Calculated properties

With PBEsol at r²SCAN's lattice, we obtain for a defect pair of a C-on-Si antisite and P incorporated on the Si sublattice in 3C-silicon carbide [F-43m] (3C structure, net charge +1, Cs-symmetric geometry) a mean C–C distance (defect C to 4 neighbours) of 1.665 Å and an average distance between the defect P atom and 4 neighboring C atoms of 1.836 Å.